Q: What does HISS give for a Si vacancy with added H near the interface of SiO2 on the polar faces of 4H-SiC (3.2 Å deep in 4H-SiC, interface 1, Si-face (0001) 4H-SiC/SiO₂) (remark: one site in one model; a metastable level in HSE06; the defect moves or rebonds away from this site; a broken-symmetry spin state; the same calculation in HSE06 missed its lab check)?
A: The Et − Ev (+1/0), 4H-SiC is 1.40 eV.